Computed values

## olivine-type CaYGaO₄ (Pnma), n-type conduction
HSE06 + SOC results
thermoelectric power (TEP) at 300 K with doping of 1e+18 per cubic centimetre: -388 μV K⁻¹
thermoelectric power (TEP) at 300 K with doping of 1e+19 per cubic centimetre: -199 μV K⁻¹
thermoelectric power (TEP) at 300 K with doping of 1e+20 per cubic centimetre: -62 μV K⁻¹

## CdI2-type CoO₂, temperature: 300 K
r2SCAN+U+rVV10 results
frequency ω at which the normalized cumulative κL reaches 50%: 147 cm⁻¹
frequency ω at which the normalized cumulative κL reaches 90%: 320 cm⁻¹

## BiScTe3 (R3m), electrons
HSE06 + SOC results
max. power factor/τ (Seebeck magnitude ≥ 100 μV/K, T = 300 K): 1.7 ×10¹⁰ W/(m K² s)
max. power factor/τ (Seebeck magnitude ≥ 100 μV/K, T = 600 K): 6.6 ×10¹⁰ W/(m K² s)

## HgO (P3221)
r2SCAN+rVV10 and r2SCAN results
highest thickness-shear piezoelectric coupling K²: 0.0 %
largest thin-film piezoelectric coefficient e31,f: 0.03 C m⁻²
maximum energy harvesting figure of merit: 0 GPa

## MgSb4Te7 (P-3m1)
r2SCAN+rVV10 results
Mg-projected mean phonon frequency: 176 cm⁻¹
Sb-projected mean phonon frequency: 91 cm⁻¹
Te-projected mean phonon frequency: 90 cm⁻¹

## SrAg2Al5 (Immm)
DFT (r2SCAN) results
unscreened plasma energy ħω_pl: 5.4 eV
vF,rms: 0.93 ×10⁶ m/s
logarithmic average phonon frequency ω_log: 17 meV
coupling-weighted RMS phonon energy: 22 meV
λ⟨(ħω)²⟩: 160 meV²
phonon energy at which the cumulative electron-phonon coupling λ(ω) reaches half its total: 19 meV

## C40 TaSi₂ (P6₄22)
DFT (r2SCAN) results
temperature derivative of thermal pressure in the a direction at 300 K: 3.9 MPa/K
temperature derivative of thermal pressure in the b direction at 300 K: 3.9 MPa/K
compressive thermal stress along c per unit temperature rise in a fixed cell at 300 K: 4.7 MPa/K

## Mg2B2O5 (P21/c)
DFT (r2SCAN) results
ΔHf: -2.9 eV/atom

## Y₃WB₇ (Cmcm), W 4f photoelectron line, reference: tungsten, in space group 229
DFT (r2SCAN) results
core-electron binding energy (CEBE) measured from the Fermi level: 31.12 eV
shift in binding energy: -0.28 eV
ΔBE (initial-state contribution): -0.13 eV
screening contribution to the core-level shift: -0.15 eV

## Bi₆SeO₁₂ (R3̄)
hybrid DFT (HSE06) results
high-frequency relative permittivity: 5.45
refractive index: 2.33
refractive index anisotropy (Δn): 0.177
optical reflectivity at photon energies below Eg: 0.160
electronic polarizability: 41.0 Å³ per formula unit

## Ag₂HgSiTe₄ (I4̄2m)
HSE06 + SOC results
Seebeck coefficient along a at zero doping and T = 300 K: -592 μV K⁻¹
Seebeck coefficient along a at zero doping and T = 600 K: -329 μV K⁻¹
Seebeck coefficient along a at zero doping and T = 900 K: -252 μV K⁻¹
intrinsic c-axis thermopower at 300 K: -549 μV K⁻¹
intrinsic c-axis thermopower at 600 K: -239 μV K⁻¹
intrinsic c-axis thermopower at 900 K: -133 μV K⁻¹

## A-type Tm₂SiO₅
DFT (r2SCAN) results
rms atomic displacement of thulium per Cartesian direction at 298 K: 0.065 Å
rms atomic displacement of silicon per Cartesian direction at 298 K: 0.061 Å
rms atomic displacement of oxygen per Cartesian direction at 298 K: 0.080 Å

## C6H12Li2O12S2 (P-1)
r2SCAN+rVV10 results
rms atomic displacement of lithium per Cartesian direction at 0 K: 0.092 Å
rms atomic displacement of hydrogen per Cartesian direction at 0 K: 0.141 Å
rms atomic displacement of carbon per Cartesian direction at 0 K: 0.058 Å
rms atomic displacement of oxygen per Cartesian direction at 0 K: 0.070 Å
rms atomic displacement of sulfur per Cartesian direction at 0 K: 0.046 Å

## Ti₃GeO₈ (C222)
DFT (r2SCAN) results
44 component of the elastic stiffness tensor in Voigt notation: 56.4 GPa
55 component of the elastic stiffness tensor in Voigt notation: 112 GPa
66 component of the elastic stiffness tensor in Voigt notation: 57.4 GPa

## CuPdF₄ (P2₁/c)
r2SCAN+rVV10 results
mean on-site force constant Φii of Cu: 238 N/m
mean on-site force constant Φii of Pd: 356 N/m
mean on-site force constant Φii of F: 137 N/m

## SrCaFe2As2F2 (P4mm)
r2SCAN and PBEsol+U results
remark: signs depend on the cell's orientation
piezoelectric coefficient d15: -4.2 pC/N
piezoelectric coefficient d31: -0.5 pC/N
piezoelectric coefficient d33: 0.4 pC/N

## rhombohedral NdOF (R3̄m), temperature: 600 K
DFT (r2SCAN) results
a-axis phonon thermal conductivity κph: 4.4 W/m-K
b-direction phonon thermal conductivity kph: 4.4 W/m-K
κph ∥ c: 2.9 W/m-K

## Cu₄HfSe₄ (I4̄2m), temperature: 300 K
DFT (r2SCAN) results
median mean free path (MFP) of heat-conducting phonons: 55 nm
median phonon group velocity (heat-carrying modes): 2.0 km/s
τ_median of heat-conducting phonons: 22 ps

## Ba₅In₂Al₂IrO₁₃Cl (P6₃/mmc)
DFT (r2SCAN) results
remark: has imaginary modes
most negative phonon frequency: -52 cm⁻¹
largest phonon frequency in the Brillouin zone: 1003 cm⁻¹

## GdBi₂AuO₆ (P2/m), temperature: 300 K
DFT (r2SCAN) results
intragranular κ_lat along the a axis (grain size 100 nm): 3.4 W/m-K
b-axis lattice thermal conductivity of a single 100 nm grain: 3.8 W/m-K
single-grain lattice thermal conductivity κl (c axis, 100 nm grain): 3.7 W/m-K

## CdZnGe₂P₄ (I4̄)
DFT (r2SCAN) results
remark: signs depend on the cell's orientation
ionic contribution to the Pockels coefficient r63: 0.43 pm/V
ionic contribution to the Pockels coefficient r41: 0.38 pm/V
ionic contribution to the Pockels coefficient r13: 0.02 pm/V
ionic contribution to the Pockels coefficient r51: 0.02 pm/V

## BaSb2Xe5F22 (Fmmm), electrons
r2SCAN + SOC results
thermoelectric power (TEP) at 900 K with doping of 1e+18 per cubic centimetre: -671 μV K⁻¹
thermoelectric power (TEP) at 900 K with doping of 1e+19 per cubic centimetre: -473 μV K⁻¹
thermoelectric power (TEP) at 900 K with doping of 1e+20 per cubic centimetre: -276 μV K⁻¹
thermoelectric power (TEP) at 900 K with doping of 1e+21 per cubic centimetre: -85 μV K⁻¹

## Y₄MgMn₃O₁₂ (P1̄)
r2SCAN+U and HSE06 results
frequency of the strongest IR mode: 449 cm⁻¹
absolute infrared intensity of the most intense band: 2287 km/mol
sum of IR intensities: 17888 km/mol
frequency of the highest polar LO mode: 718 cm⁻¹

## Cs₂MnTiSe₄ (Fddd), temperature: 300 K
r2SCAN+rVV10 results
a-axis phonon thermal conductivity κph: 1.2 W/m-K
b-direction phonon thermal conductivity kph: 0.42 W/m-K
κph ∥ c: 0.26 W/m-K